DFT results

rutile SnO2 (space group P42/mnm), -1.5% biaxial strain in the (100) plane; r2SCAN; me*: 0.23 m0 [expt.: unstrained SnO2 (rutile, P42/mnm): electron mass 0.24 m_e]
C5FeSe5 (space group C2/c); r²SCAN+rVV10; me*: 3.13 m0
CdAuF5 (space group P-1), -2.25% biaxial strain in (001), no Poisson relaxation; PBEsol (remark: doubtful); me*: 4.47 m0
Ag2Al2SeS3 (space group C2); HSEsol; me*: 0.22 m0
ordered Cd0.5Mg0.5O (space group I-42d); PBEsol; me*: 0.23 m0
MgSnS3 (space group C2/c); TASK; me*: 0.41 m0
CsLuCdS3 (space group Cmcm); r2SCAN (remark: doubtful); me*: 0.59 m0
Pb2NbIrO6 (space group Fm-3m), cell parameters taken from Ba2NbIrO6; PBEsol; me*: 0.27 m0
YbOCl (space group R-3m), ε_[11-20] = -2%, uniaxial; r²SCAN+D3(BJ); me*: 1.20 m0
Mg3N2 (space group P-3m1), -3% (11-20) biaxial strain; r2SCAN; me*: 0.22 m0
Li3NbS2Se2 (space group Cmm2), +1.6% biaxial strain in (100), no Poisson relaxation; SCAN; me*: 1.81 m0
ordered MgSe0.5S0.5 (space group Pmc21); rSCAN; me*: 0.24 m0